Computed values

With r2SCAN meta-GGA, we obtain for Ca2Cu4AgGe3 (P-4m2) an ε_2^inter(3 eV) of 8.6 and an ε_2^inter(5 eV) of 6.3.

With r2SCAN meta-GGA, we obtain for Am (Fm-3m) an ε_2^inter(3 eV) of 12 and an ε_2^inter(5 eV) of 4.1.

Calculations on AlAu6Ca (P4/mmm) with r2SCAN meta-GGA yield an ε_2^inter(0.5 eV) of 76, an ε_2^inter(0.75 eV) of 67, an ε_2^inter(1 eV) of 59, an ε_2^inter(1.25 eV) of 29, an ε_2^inter(1.5 eV) of 19 and an ε_2^inter(2 eV) of 9.3.

With r2SCAN meta-GGA, we obtain for FeCoAlGe (F-43m) an ε_2^inter(3 eV) of 9.0 and an ε_2^inter(5 eV) of 8.2.